a short-circuited TiN(111)/HfO$_{2}$(001)/TiN(111) capacitor with a polar Pca2_1 film and Ti-terminated electrodes (8 cation planes thick, rock-salt TiN strained to fit the film, abrupt single-domain model, polarization counted from cubic fluorite, with 1 O added for each outermost cation at its top interface, at the bottom electrode) was studied in PBEsol on r2SCAN+rVV10 geometries (remark: the same calculation in r2SCAN+rVV10 missed its lab check; includes any change in the interface's bonding), where its change in the electron barrier on polarization switching (pointing away from the electrode minus toward it) equals -0.19 eV. C on O's site in HfO2 [Pca21] (on the O site with 4 Hf neighbours at a mean 2.18 Å, net spin 1 μB at charge -1 and 0 μB at charge -2) was studied in HSE06 hybrid DFT, where its transition level above valence band (-1/-2) equals 3.10 eV and its transition level below conduction band (-1/-2) equals 2.99 eV. Within r2SCAN meta-GGA, a Mn dopant on a C site in 4H-SiC [No. 186] (manganese shifted off the quasicubic carbon position in the 4H phase, akin to an interstitial with an adjacent vacancy, net charge +1, 2 unpaired electrons) is found to have a distance from Mn to Si (the 4th nearest Si among the neighbors of Mn and of its starting site) of 2.69 Å and a stretching force constant between Mn and Si (the 4th nearest Si among the neighbors of Mn and of its starting site) of -0.3 eV/Å². A Zn atom (bonded to 5 O; 2.83 Å from the defect) at interstitial H (charge -1; as a hydroxyl; nearest metals In at 2.6 Å, In at 2.6 Å, Zn at 2.8 Å, In at 2.9 Å and Zn at 3.1 Å) in amorphous In-Ga-Zn oxide (In:Ga:Zn = 2:1:2) was studied in r2SCAN meta-GGA (remark: such values missed their lab check; a learned potential made the glass; it may ionize in a larger cell; metals trap two of the electrons, and in HSE06 such forms are almost never as stable as charge +1), where its quadrupole coupling C_Q of ⁶⁷Zn equals 13.5 MHz and its field-gradient asymmetry η equals 0.61. Substitutional Bi on the Si site (BiSi) in Ni$_{3}$Si [Pm$\bar{3}$m] (rich limits set by the pure elements or spontaneous vacancies, ignoring other compounds) was studied in PBEsol on r2SCAN geometries (remark: not checked against measurements), where its solution energy (Ni-rich, Bi from bulk Bi) equals 1.24 eV and its solution energy (Si-rich, Bi from bulk Bi) equals 3.35 eV. Within r2SCAN meta-GGA, a Ge–Ge defect pair (GeAl–GeAl) in w-AlN (charge 0) (remark: such values missed their lab check, which had only other elements) is found to have an initial-state Al 2p binding-energy shift from the perfect crystal (mean over 2 atoms 4.4 Å from the defect's centre) of -0.04 eV. An O atom (neighbours In at 2.21 Å (which has 6 O), In at 2.28 Å (6 O), In at 2.30 Å (5 O), In at 2.32 Å (4 O); 2.46 Å from the defect) at an O vacancy with one H 3.3 Å away (charge 0; as H on metal; the missing O was bonded to 3 In; the metals nearest to the vacant site are In at 1.6 Å, In at 2.1 Å, In at 2.4 Å, In at 3.1 Å and In at 3.8 Å) in am-In$_{2}$O$_{3}$ was studied in r2SCAN meta-GGA (remark: not checked against measurements; a learned potential made the glass; this form is never the stable one in HSE06), where its isotropic ¹⁷O hyperfine coupling equals -41.6 MHz, its principal ¹⁷O hyperfine value (smallest in size) equals -31.1 MHz, its principal ¹⁷O hyperfine value (middle in size) equals -31.2 MHz and its principal ¹⁷O hyperfine value (largest in size) equals -62.6 MHz. Within LAK on r2SCAN geometries, an O atom (bonded to 2 Ga at 1.80 to 1.81 Å) in Ga-Zn-O in the amorphous phase (Ga:Zn at. ratio 2:1) (defect-free, quenched sample 3) (remark: such values missed their lab check; a learned potential made the glass) is found to have a quadrupole coupling C_Q of ¹⁷O of -6.15 MHz. Within DFT (PBEsol), the band of the rock of CH2 bonded to C and Si (mixed with the rock of CH2 bonded to two C; one mode per cell) at the reacting site after the step N-H* + Si(nPr)(OMe)3 → N-Si(nPr)(OMe)2* + MeOH on β-Si$_{3}$N$_{4}$(0001) with NH$_{2}$ and NH coverages of 6.0 and 6.0 nm⁻² (1.5 nm² cell) (remark: such values missed their lab check in r2SCAN+rVV10; the product may have lower forms) is found to have a harmonic wavenumber of 656 cm-1. the reaction SiHCl3* → SiCl3* + H* on Ni-terminated δ-Ni2Si(100) (axes b < a < c) precovered with 13.4 Si per nm² (1.05 nm² cell) was studied in r2SCAN+rVV10//rev-vdW-DF2 (remark: the same calculation in rev-vdW-DF2 missed its lab check on clean surfaces' barriers; the surface itself rearranges; it binds differently on the clean surface), where its energy of the transition state less that on the clean surface, both relative to the gas equals 1.79 eV. cubic rocksalt (B1) GaN with lithium and tantalum substituting 4.17% and 4.17% of the cations, respectively (stress-free, one quasi-random Ga44Li2Ta2N48 cell) was studied in r2SCAN+rVV10, where its volume per cation site equals 18.87 Å³. Within LDA + Kubo-Greenwood on PBEsol geometries, a random distribution of interstitial carbon in CoAl [Pm$\bar{3}$m] (11.8 per 100 lattice sites, begun with parallel moments, atoms at rest, averaged over directions) (remark: not checked against measurements; a cell changed shape, which a film might not allow; not fully relaxed) is found to have a residual resistivity of one spin channel alone (spin parallel to the starting moments) of 280 μΩ cm and a residual resistivity of one spin channel alone (spin antiparallel to the starting moments) of 360 μΩ cm. Within r2SCAN meta-GGA, Ti on Ga's site in Ga7AlAs8 [F-43m] (an ordered alloy, on the 24g site with 4 As neighbours at a mean 2.46 Å) is found to have a Bader charge of the Ti atom (defect charge +1) of 1.55 e, a Bader charge of the Ti atom (defect charge 0) of 1.46 e and a Bader charge of the Ti atom (defect charge -1) of 1.29 e. the complex of InH$_{3}$ with AlH$_{2}$Cl formed when InH$_{2}$Cl and AlH$_{3}$ exchange ligands in the gas phase (singlet) was studied in r2SCAN-D4//ωB97X-D3(BJ) (remark: not checked against measurements), where its enthalpy at 298 K relative to the separated reactants equals -157.0 kJ/mol. An O atom (bonded to 4 Zn; 3.88 Å from the defect) at an O vacancy holding two H (charge 0; as two H on metals; the missing O was bonded to 3 In and 1 Zn; nearest metals In at 1.7 Å, Zn at 2.3 Å, In at 2.4 Å, In at 2.7 Å and In at 3.6 Å) in amorphous In-Zn oxide (In:Zn = 1:3) was studied in HSE06 on r2SCAN geometries (remark: such values missed their lab check; a learned potential made the glass), where its quadrupole coupling C_Q of ¹⁷O equals -2.62 MHz. A H–Hf defect pair (H$_{\mathrm{i}}$–Hf$_{\mathrm{La}}$) in hexagonal La$_{2}$O$_{3}$ (charge 0, at a 4-fold site of O, Cs symmetry, local vibrational mode: the highest of 5) was studied in HSE06 at r2SCAN's lattice, where its harmonic wavenumber (70-site cell, one k-point) equals 1100 cm-1.